DFT results

Co at the Σ13 (320)[001] symmetric tilt grain boundary in fcc Cu, substituting for Cu, 4.34 solute atoms per nm²
functional: LDA
remark: the solute's site lies off the boundary plane
Co dopant magnetic moment: 1.45 Bohr magnetons

Co solute at the (10-11)[1-210] STGB in hcp Ru, replacing Ru, 1.52 solute atoms per nm²
functional: GGA-PBEsol
remark: the functionals differ on the solute's moment
Co dopant magnetic moment: 0.00 Bohr magnetons

Co substituting for Al at the Σ5 (310)[001] symmetric tilt grain boundary in CsCl-type NiAl, 3.86 solute atoms per nm²
functional: GGA-PBEsol
Co dopant magnetic moment: 1.39 Bohr magnetons

Co_Al substitution at the Σ3 (112)[1-10] STGB in CsCl-type RuAl, with 4.59 solute atoms per square nanometre
functional: GGA-PBEsol
Co dopant magnetic moment: 1.39 Bohr magnetons

Co solute at the Σ9 (114)[1-10] STGB in bcc W, replacing W, 4.69 solute atoms per nm²
functional: LDA
remark: the functionals differ on the solute's moment
Co dopant magnetic moment: 0.00 Bohr magnetons

Co at the Σ5 (310)[001] symmetric tilt grain boundary in fcc Rh, substituting for Rh, 1.09 solute atoms per nm²
functional: LDA
Co dopant magnetic moment: 1.42 Bohr magnetons